Simulation summary

| compound | space group | system | functional | remark | result |
|---|---|---|---|---|---|
| Ca4GeN4 | P21/c, No. 14 | antisite Ca on the Ge sublattice | r2SCAN with HSE06 band edges | - | unpaired-spin count for q = 0 0.00; unpaired-spin count for q = -1 1; unpaired-spin count for q = -2 0.00 |
| In6MoO12 | R-3, No. 148 | Mn substituting for In | r2SCAN with HSE06 band edges | - | unpaired-spin count for q = +4 2 |
| ZnGaON | Pca21, No. 29 | C substituting for O | r2SCAN with HSE06 band edges | - | unpaired-spin count for q = +4 0.00 |
| ζ-Nb2O5 | - | C substituting for O, crystallographic site 8f, atomic coordinates (0.11, 0.45, 0.97) | r2SCAN with HSE06 band edges | - | unpaired-spin count for q = 0 0.00 |
| h-BN | P63/mmc, No. 194 | Al substituting for B | r2SCAN+rVV10 with HSE06 band edges | further charges may be stable | unpaired-spin count for q = -1 1 |
| β-NaGaO2 | - | O interstitial | r2SCAN with HSE06 band edges | - | unpaired-spin count for q = +2 2 |
| SiC | P3m1 | Al on C's site, site 1c at 2/3 1/3 0.95 | r2SCAN with HSE06 band edges | - | unpaired-spin count for q = +3 2 |
| dolomite-type BaTi(BO3)2 | - | Ti interstitial | r2SCAN with HSE06 band edges | further charges may be stable; The perfect crystal gains by a distortion that a defect or a carrier set off in another calculation, so it is probably unstable at 0 K, and these numbers are for the undistorted form | unpaired-spin count for q = +2 2 |
| Ba2YTaO6 | I4/m, No. 87 | antisite Ba on the Y sublattice | r2SCAN with HSE06 band edges | - | unpaired-spin count for q = +2 1 |
| cubic Sc2O3 | Ia-3, No. 206 | Mo interstitial | r2SCAN with HSE06 band edges | further charges may be stable | unpaired-spin count for q = +2 2 |
| Ba4TiN4 | P-1, No. 2 | Ba vacancy, 2i site at (0.25, 0.73, 0.46) | r2SCAN with HSE06 band edges | - | unpaired-spin count for q = +2 2 |
| low-temperature monoclinic BiPO4 | - | O interstitial | r2SCAN with HSE06 band edges | - | unpaired-spin count for q = +2 0.00; unpaired-spin count for q = +1 1; unpaired-spin count for q = 0 0.00; unpaired-spin count for q = -2 0.00 |
| Ca4Si2O7F2 | P21/c, No. 14 | antisite O on the F sublattice, reduced coordinates (0.43, 0.51, 0.6), position 4e | r2SCAN with HSE06 band edges | - | unpaired-spin count for q = +1 0.00; unpaired-spin count for q = 0 1; unpaired-spin count for q = -1 0.00 |
| α-GaAsO4 | - | O interstitial | r2SCAN with HSE06 band edges | - | unpaired-spin count for q = +1 1 |
| SrZr(PO4)2 | P-1, No. 2 | antisite Zr on the Sr sublattice | r2SCAN with HSE06 band edges | further charges may be stable | unpaired-spin count for q = 0 2 |
| MgTa2O6 | Pbcn, No. 60 | antisite Ta on the Mg sublattice | r2SCAN with HSE06 band edges | further charges may be stable | unpaired-spin count for q = -2 1 |
| double perovskite Ba2DySbO6 | - | Sb vacancy | r2SCAN with HSE06 band edges | - | unpaired-spin count for q = +1 2 |
| wollastonite-type CaGeO3 | - | N substituting for O, 2i site at (0.26, 0.32, 0.27) | r2SCAN with HSE06 band edges | - | unpaired-spin count for q = +1 0.00 |
| La2SiO5 | C2/c, No. 15 | Zr substituting for La, crystallographic site 8f, atomic coordinates (0.15, 0.12, 0.83) | r2SCAN with HSE06 band edges | - | unpaired-spin count for q = -1 2 |
| Y2(CN2)3 | C2/m, No. 12 | Y interstitial | r2SCAN with HSE06 band edges | - | unpaired-spin count for q = +1 2 |
| Mg3WO6 | R-3, No. 148 | Mg vacancy | r2SCAN with HSE06 band edges | - | unpaired-spin count for q = +3 1; unpaired-spin count for q = +2 0.00; unpaired-spin count for q = +1 1; unpaired-spin count for q = 0 0.00; unpaired-spin count for q = -1 1; unpaired-spin count for q = -2 0.00 |
| Ca2MgO3 | P-3m1, No. 164 | Co substituting for Mg | r2SCAN with HSE06 band edges | - | unpaired-spin count for q = +3 2 |
| Ba4Ga2O7 | P21/c, No. 14 | F substituting for O, reduced coordinates (0.01, 0.66, 0.18), position 4e | r2SCAN with HSE06 band edges | - | unpaired-spin count for q = +1 0.00; unpaired-spin count for q = 0 1; unpaired-spin count for q = -1 0.00 |
| ordered PbZr0.75Ti0.25O3 | P1, No. 1 | Al substituting for Ti | r2SCAN with HSE06 band edges | - | unpaired-spin count for q = 0 1; unpaired-spin count for q = -1 0.00 |
| SrMoO4 | P21/c, No. 14 | O vacancy, reduced coordinates (0.12, 0.65, 0.61), position 4e | r2SCAN with HSE06 band edges | - | unpaired-spin count for q = -2 2 |
| Sr2VN3 | C2/c, No. 15 | vanadium vacancy | r2SCAN with HSE06 band edges | - | unpaired-spin count for q = -1 2 |
| ordered Sr0.8Ca0.2O | I4/m, No. 87 | N substituting for O, 2b (0, 0, 0.5) | r2SCAN with HSE06 band edges | - | unpaired-spin count for q = +1 2; unpaired-spin count for q = 0 1; unpaired-spin count for q = -1 0.00 |
| Sr3ScP3 | P21/c, No. 14 | antisite Sc on the Sr sublattice, reduced coordinates (0.31, 0.74, 0.79), position 4e | r2SCAN+rVV10 with HSE06 band edges | further charges may be stable | unpaired-spin count for q = -1 2 |
| RbCu2VS4 | Ama2, No. 40 | F substituting for S, 4b (0.25, 0.3, 0.51) | r2SCAN with HSE06 band edges | further charges may be stable | unpaired-spin count for q = -1 2 |
| Sr2Zr3O8 | C2/m, No. 12 | Zr vacancy, Wyckoff site 4h, x = 0, y = 0.26, z = 0.5 | r2SCAN with HSE06 band edges | - | unpaired-spin count for q = +4 2 |
| InGaS3 | Cmc21, No. 36 | Ga vacancy | r2SCAN+rVV10 with HSE06 band edges | further charges may be stable | unpaired-spin count for q = +3 0.00; unpaired-spin count for q = +1 0.00; unpaired-spin count for q = -1 0.00; unpaired-spin count for q = -2 1; unpaired-spin count for q = -3 0.00 |
| Zr3SiO8 | I-42m, No. 121 | O interstitial | r2SCAN with HSE06 band edges | - | unpaired-spin count for q = +2 2 |